Computed values

Within r²SCAN, Ti₂Si₃C₅ [R3m, rhombohedral] (+1.2% biaxial strain in the (0001) plane) (remark: doubtful) is found to have an electron effective mass of 0.76 mₑ. Within PBEsol, SnMg₂SiO₆ [R3, rhombohedral] is found to have a D_calc of 4.835 g/cc, a mean NN distance of 1.881 Å, a cell length a of 5.042 Å, a lattice constant c of 13.64 Å and a mean distance d_avg of the 6 nearest atoms from the Sn site of 2.070 Å.